Calculated properties

At the DFT-LDA level, Sr₂BaBN₃ (P4/mmm) shows an E_f of -1.34 eV atom⁻¹. At the MACE-MPA-0 (machine-learned potential) level, Zn₂MgO₃ (P3̄m1) shows an E_f of -1.90 eV atom⁻¹.